Crystal, Space group, Functional, Remark, Mixing energy relative to LiO and NaO in the C2/m structure [meV/atom]
Na₂LiO₃, "Cm, No. 8", DFT-r2SCAN, doubtful: the cell and its end members may not have kept one structure, 35.10